Task: estimate the r2SCAN-D4//ωB97X-D3(BJ) result for the gas-phase dissociation MoOCl(OiPr) → MoCl(OiPr) + O (remark: not checked against measurements).
Answer: ΔE_diss(0 K) 6.85 eV